{"compound": "interstitial C at the asymmetric 35.4° grain boundary (1 -4 1)/(-11 -4 5) (Σ27) in bcc Mo", "system": "site ranked 14 of 67 from the most stable by a learned potential, 0.79 solute atoms per nm²", "method": "PBEsol + Landauer transport", "remark": "the same calculation in r2SCAN missed its lab check on pure metals' clean boundaries", "impurity-induced excess boundary resistance (resistance × area) [fΩ m²]": 0.012, "resistance–area product (RA) [fΩ m²]": 0.920, "R̄ (incident from (1 4̄ 1) grain) [%]": 54.0, "R̄ (incident from (1̄1 4̄ 5) grain) [%]": 53.4, "Landauer G/A [×10¹⁵ S/m²]": 0.5834}
{"compound": "N segregated to the Σ11 (113)[11̄0] symmetric tilt GB in face-centred cubic Ir", "system": "interstitial, 2.72 solute atoms per nm²", "method": "LAK + Landauer transport", "remark": "the same calculation in r2SCAN missed its lab check on pure metals' clean boundaries; may not be converged", "impurity-induced excess boundary resistance (resistance × area) [fΩ m²]": 0.084, "resistance–area product (RA) [fΩ m²]": 0.382, "average reflection probability R [%]": 43.4, "Landauer G/A [×10¹⁵ S/m²]": 1.135}